First-principles data

Calculations on a surface Hf atom (bonded to 6 O and H; 1.0 Å below the adsorbate-free surface's top heavy atom) beside reacted SiH4 (split into SiH3 (on Hf and O) and H (on Hf)) on clean (001) face of HfO2 in the monoclinic phase (coverage 0.95 per nm²) with r²SCAN+rVV10 (remark: the surface is metastable, as it has a lower form; other products may be lower) yield a shortest Hf–O bond length of 2.01 Å, a longest Hf-O bond distance of 2.65 Å and a bond distance R(Hf–H) of 2.14 Å.